DFT results

Q: What does PET-MAD-S 1.6 (machine-learned potential) give for HfC (space group P63/mmc) (started as wurtzite)?
A: The K_0 is 171 GPa.
In experiments on HfC (Fm-3m), the bulk modulus is 241 GPa (298 K).

Q: What does PBEsol+D3 give for ordered In0.5Ga0.5Se (space group No. 164)?
A: The average volume per atom is 25.9 Å³/atom.

Q: What does PBEsol give for ordered Sc0.625Al0.375N (space group No. 166)?
A: The calculated bandgap is 0.32 eV.

Task: estimate the PBE result for Zn4SSeTe2 (space group No. 156).
Answer: hole effective mass m_h* harmonically averaged over directions 0.205 m₀

Task: estimate the EAM (force field) result for L10 AuCu (space group P4/mmm).
Answer: Hill-averaged shear modulus G_H 33.52 GPa, E_VRH 92.22 GPa, elastic modulus C11 193.2 GPa, elastic modulus C12 93.80 GPa, elastic modulus C13 116.1 GPa and elastic modulus C33 118.5 GPa
Experiment gives AuCu (fcc, Fm-3m) a Young's modulus of 102.97 GPa (polycrystal).

Q: What does MACE-MPA-0 (machine-learned potential) give for the Sc-Zn compound ScZn5 (space group No. 191)?
A: The softest optical mode frequency at q = 0 (negative if unstable) is 32.48 cm⁻¹.

Q: What does LDA give for the Ru-Ni-Cu-Al compound RuNiCuAl3 (space group No. 38)?
A: The DOS near E_F (about ±0.2 eV) is 0.397 states/eV per atom.

Q: What does PBEsol give for the barium strontium ruthenium oxide BaSrRu2O6 (space group No. 123) (-0.5% (100) biaxial strain)?
A: The calculated bandgap is 0.00 eV.

Task: estimate the PET-OMat-S (machine-learned potential) result for the Co-Ni-Fe compound Co2NiFe (space group No. 139) (remark: without LO-TO splitting).
Answer: maximum zone-center phonon frequency (no LO-TO splitting) 263 cm⁻¹

Task: estimate the r2SCAN result for CsHSO4 (space group P21/c).
Answer: calculated bandgap 5.92 eV

Task: estimate the HSE06@PBE result for the indium aluminum phosphide In2AlP3 (space group No. 156) (+2% (11-20) biaxial strain).
Answer: calculated min. direct gap 1.418 eV

Task: estimate the PET-MAD-S 1.6 (machine-learned potential) result for the indium gallium phosphide InGa5P6 (space group No. 8).
Answer: heat of formation -0.47 eV/atom